Calculated properties

| formula | space group | method | remark | magnetic moment [μ_B/atom] |
|---|---|---|---|---|
| BaSrCu2O4 | P4/mmm | r2SCAN+U | - | 0.00 |
| Zr₃Ru | I4̄2m | r2SCAN | - | 0.00 |
| GaAl₂P₃ | Cc | HSE06 | - | 0.00 |
| Ca2CrNbO6 | P21/c | r2SCAN+U | - | 0.00 |
| HfGe₂O₆ | C2/c | HSE06 | - | 0.00 |
| K₂MgZrMo₄O₁₆ | C2/m | r2SCAN+rVV10 | - | 0.00 |
| ScPtAl | P6̄2m | PBEsol | - | 0.00 |
| melilite-type Ho₂Be₂GeO₇ | - | r2SCAN+rVV10 | 4f moments left out | 0.00 |
| K₂CuNbS₄ | Fddd | HSEsol | - | 0.00 |
| BaLaGaO₄ | P2₁2₁2₁ | HSE06 | - | 0.00 |
| Cu₂HgSiTeS₃ | Cm | r2SCAN+rVV10 | - | 0.00 |
| Ba2O(SeO4) | C2/m | r2SCAN0 | - | 0.00 |
| Ba₈Pt₃Ag | R3̄m | rev-vdW-DF2 | - | 0.00 |
| Tl₂SnS₃ | Cmcm | HSE06 | - | 0.00 |
| L21 Co₂ZnGe | - | r2SCAN | - | 0.00 |
| ScNb₃O₉ | P2₁/m | r2SCAN | - | 0.00 |